* oxygen vacancy (V_O) in amorphous indium gallium zinc oxide with In:Ga:Zn = 4:1:1, structure 7, 174 atoms per cell: HISS (remark: a learned potential made the glass; not checked against measurements; corrected for the glass's own relaxation) CTL (+2/0) depth from the CBM, most stable site at each charge -0.17 eV
* a-InGaZnO4 cooled at a rate of 3 × 10¹² K/s, In atom (bonded to 6 O; 2.77 Å from the defect) at interstitial H (charge +1; as a hydroxyl; nearest metals Zn at 2.4 Å, In at 2.6 Å, In at 2.7 Å, In at 2.8 Å and In at 2.8 Å): DFT-r2SCAN (remark: not checked against measurements; a learned potential made the glass; without the cell's charged background, about 0.2 eV higher per unit of positive charge; with the core hole its sign may differ) ΔE_B(In 1s, initial state) with respect to the pristine-film In average -0.48 eV, initial-state chemical shift of the In 1s XPS binding energy from the same atom's defect-free value 0.05 eV